DFT results

In4AuSb2As3 (space group Imm2, #44); DFT-r2SCAN; cell volume per atom: 30 Å^3/atom
Sr2NF (space group Fd-3m, #227); PET-MAD-S 1.6 (machine-learned potential); VRH shear modulus G: 43.02 GPa; Young's modulus (Voigt–Reuss–Hill average): 104.0 GPa; elastic stiffness constant C11: 112.0 GPa; elastic stiffness constant C12: 33.28 GPa; elastic stiffness constant C44: 45.65 GPa; νH: 0.209
Sc5AgS8 (space group F-43m, #216); PET-OMAD-S+D3(BJ) (machine-learned potential); E_form: -1.8 eV atom⁻¹
Zr2N2O (space group I4/mmm), +0.8% biaxial strain in the (001) plane; LAK; strain energy Es: 1.280 meV per atom; mean in-plane normal stress in the tension-positive convention: 1.609 GPa
Hf2C (space group P-3m1, #164); DFT (LDA); average DOS within approximately ±0.2 eV of the Fermi level: 0.691 states/eV per atom; Fermi velocity averaged over the Fermi surface: 3.265 10⁵ m/s
Ni2CuGa (space group P4/mmm, #123), +4.5% shear strain between [110] and [001]; OFR2 (remark: doubtful); Fermi velocity averaged over the Fermi surface: 3.772 10⁵ m/s
RbScTe2 (space group R-3m), +1% uniaxial strain along [1-100]; DD-RSH-CAM+SOC; calculated lowest direct bandgap: 2.385 eV
CuSbSe (space group Pmn21, #31); DFT-PBEsol; room-temperature resistivity: 37 μΩ-cm
Li4BaSb2 (space group R-3m, #166); DFT (LDA); hole effective mass (harmonic mean over directions): 0.317 mₑ
TiMnAlGa (space group I4/mmm, #139); optB88-vdW; magnetic moment: 0.6 μ_B/atom
Cs3Au2Cl (space group Immm, #71); DFT-r2SCAN; wavenumber of the lowest-lying optical phonon at the Brillouin zone centre (negative if imaginary): 23.93 cm^-1
PbVO2H (space group P4/mmm), on the lattice of BaVO2H; DFT-HSE06; largest local spin magnetic moment μ_spin: 1.595 μB